DFT results

Within r2SCAN on HSE06 geometries, B on N's site next to Si on B's site in h-BN [P63/mmc] (at the measured lattice, charge 0, spin 1/2, about Cs symmetry, nucleus: B with 2 N at 1.45 to 1.46 Å and 1 B at 1.61 Å, 1.61 Å from the atom with the most spin, mean of 2 alike) is found to have a boron-11 quadrupole coupling constant (QCC) of 4.28 MHz and a local spin population from Voronoi analysis of 0.050 electrons.